Computed values

Compound, Symmetry, Case, Functional, Result
Ba2Cu3Se2Te2, I4/mmm, -, PET-OMAD-S (machine-learned potential), minimum optical phonon frequency ω_min at the Γ point (imaginary modes negative) -102.7 cm-1
Mn2FeCo4Ni5, Pmm2, +3% biaxial (001) strain at constant perpendicular cell length, GGA-PBEsol, mean density of states in a window of roughly ±0.4 eV centred on E_F 1.290 states/eV per atom; electron spin polarization in an energy window around E_F -7.84 %; largest single-site spin moment (m_max) 2.975 μ_B; avg. in-plane stress (+ = tension) 11.05 GPa